Formula, System, Method, Average Bader charge of Ga [e], Average Bader charge of Sc [e], Average Bader charge of N [e]
wurtzite GaN with Sc on 41.7% of the cation sites, "(0001) film at +2% biaxial strain, one quasi-random Ga28Sc20N48 cell", r²SCAN+rVV10, 1.63, 1.90, -1.74